* HfZrO₄ [Pc], Hf monovacancy, spin state with total moment 1 μB for defect charge -1 and 0 μB for defect charge -2: HSE06 (remark: such energies were too low in their lab check) vertical emission energy for recombination of a conduction band electron with the defect in charge state -1 2.13 eV, Franck-Condon photoionization energy for electron release from charge -2 5.21 eV
* 4H-SiC, F-C pair (Fᵢ–C_Si), Si(h) site, total magnetization 0 μ_B (q = +1) and 1 μ_B (q = 0): HISS (remark: one charge is never the lowest (negative U); such values missed their lab check) vertical emission energy for recombination of a conduction band electron with the defect in charge state +1 0.77 eV, Franck-Condon photoionization energy for electron release from charge 0 2.24 eV, Eem for hole capture at q = 0 (vertical, if radiative) 1.44 eV, E_abs for hole photoemission to the valence band from q = +1 (vertical) 2.92 eV
* β-Ga2O3 [C2/m], Zr on Ga's site next to a vacancy of O, on the Ga site with 6 O neighbours at a mean 2.00 Å and the O site with 4 Ga neighbours at a mean 2.01 Å, net spin 1 μB at charge +2 and 0 μB at charge +1, in a metastable form at charge +2 and +1: DD-r²SCAN (remark: one charge is never the lowest (negative U); the pair isn't bound at some charges; such values missed their lab check) vertical emission energy for recombination of a conduction band electron with the defect in charge state +2 1.14 eV, Franck-Condon photoionization energy for electron release from charge +1 3.72 eV